First-principles data

cluster of 2 Sn atoms on adsorbate-free Si(100) in the p(2×2) buckled-dimer reconstruction, lowest form found, unreacted with the surface by rev-vdW-DF2 (remark: the same calculation in r2SCAN+rVV10 missed its lab check; may include a change of the surface itself) → binding energy per atom relative to isolated adatoms (positive = bound) 0.35 eV, adatom detachment energy (one atom, final state an isolated adatom) 0.69 eV
a 3-atom Au cluster on bare TiN(100), lowest form found, unreacted with the surface by GGA-PBEsol (remark: the same calculation in r2SCAN+rVV10 missed its lab check) → binding energy per atom relative to isolated adatoms (positive = bound) 0.19 eV, adatom detachment energy (one atom, final state an isolated adatom) 0.43 eV, energy per atom relative to the bulk metal 0.96 eV, binding energy per atom relative to free atoms (positive = bound) 2.77 eV